Computed values

formula; space group; theory; remark; piezoelectric matrix element e11 (stress-charge form) [C m⁻²]; piezoelectric matrix element e14 (stress-charge form) [C m⁻²]
Ba3Co3TeO14P2; P321; r2SCAN+U and HSE06; signs depend on the cell's orientation; -0.43; 0.08